Calculated properties

PBEsol gives Sn substituting for Si in Ta5B2Si (space group Fmmm) (1 in 4) a density of states within about 0.4 eV of the Fermi level of 0.341 states/eV per atom.
r2SCAN gives TiIr5 (space group #65) a density of states within about 0.4 eV of the Fermi level of 0.771 states/eV per atom.
BEEF-vdW gives IrCoGe2 (space group #225) (remark: doubtful: the average over energy may be far from the value at the Fermi level itself, and can even change the other way) a density of states within about 0.4 eV of the Fermi level of 0.587 states/eV per atom and a spin polarisation near the Fermi level of -24.24 %.
rVV10 gives the Ge_{Sn} defect in Ni2SnAs (space group #59) (1 in 8) a density of states within about 0.4 eV of the Fermi level of 0.524 states/eV per atom.
r2SCAN+D3(BJ) gives PtTa2S4Se2 (space group C2/m) a density of states within about 0.4 eV of the Fermi level of 0.138 states/eV per atom, a shear modulus (Hill average) of 26.35 GPa, a Young's modulus (Hill average) of 66.64 GPa and a Poisson's ratio (Hill average) of 0.264.
PBEsol predicts that the Va_{Zr}⁰ defect (site 3 of 3) in Zr5TiZn6 (space group #65) (36-atom cell) has a density of states within about 0.4 eV of the Fermi level of 0.762 states/eV per atom.
HSE06 predicts that a neutral Ga-on-Rh antisite (14-fold site) in Sc2Rh5GaB2 (space group P4/mbm) (40-atom cell) has a density of states within about 0.4 eV of the Fermi level of 0.224 states/eV per atom.
HISS gives the Ga_{Al} defect (site 1 of 3) in Pt2NiAl3 (space group #160) (1 in 12) a density of states within about 0.4 eV of the Fermi level of 0.331 states/eV per atom.
WC gives the O_{i}⁰ defect in Ta4V2C3 (space group #156) (36-atom cell) a density of states within about 0.4 eV of the Fermi level of 0.450 states/eV per atom.
HSE12 gives Sb substituting for Te (site 3 of 4) in TiMo3Te8 (space group Pmm2) (1 in 16) a density of states within about 0.4 eV of the Fermi level of 0.209 states/eV per atom.
PBEsol gives the Va_{Au}⁰ defect in Au2Sn3 (space group #194) (40-atom cell) a density of states within about 0.4 eV of the Fermi level of 0.409 states/eV per atom.
HSE06 predicts that the Ta_{Ti} defect in Ti3Pt (space group #223) (1 in 24) has a density of states within about 0.4 eV of the Fermi level of 0.813 states/eV per atom.
HSE06 predicts that the Va_{Y}⁰ defect (site 2 of 2) in CaY3Si8 (space group #115) (48-atom cell) has a density of states within about 0.4 eV of the Fermi level of 0.291 states/eV per atom.
vdW-DF-cx gives Ca2Rh4InSb3 (space group #21) a density of states within about 0.4 eV of the Fermi level of 0.594 states/eV per atom.
revTPSS gives Hf2In4Ga (space group #127) a density of states within about 0.4 eV of the Fermi level of 0.467 states/eV per atom.
TASK predicts that ZrNb3V8 (space group #156) has a density of states within about 0.4 eV of the Fermi level of 1.109 states/eV per atom.